First-principles data

compound & space group & theory & remark & result \\
\hline
BaMnF$_4$ & Cmc2$_1$ & r2SCAN+U (on a learned potential's structures, which DFT didn't relax again where its forces were small, with any size correction from that potential's own relaxations) & here with no correction for the supercell's size & F vacancy migration barrier along the lowest-energy path 0.31 eV \\
Li$_2$NiGe & F-43m & r²SCAN & - & mass per unit volume 5.00 g cm⁻³; decomposition energy ΔE$_d$ (compound minus competing phases) 23 meV per atom; E$_{coh}$ 3.27 eV atom⁻¹; density of states at the Fermi level 0.41 per eV per atom \\
Ta$_4$HgTe$_2$ & I4/mmm & r²SCAN & - & cell volume per atom 23.0 Å³/atom \\
Ag$_2$CdSnSe$_2$S$_2$ & P2/m & HSE & - & calculated bandgap 0.00 eV \\